## SrCaSi [P4/nmm]
HSE03 results
computed electronic band gap: 0.7 eV

## Sb2SiV4 (101) surface [I4/mcm], film 10.5 angstroms in thickness
HSE06 results
computed electronic band gap: 0.0 eV

## magnesium lanthanum nickel arsenide (MgLaNi2As2) [P-3m1]
r2SCAN results
computed electronic band gap: 0.0 eV

## HfIn2, (001) film, about 13 Å thick
rev-vdW-DF2 results
computed electronic band gap: 0.0 eV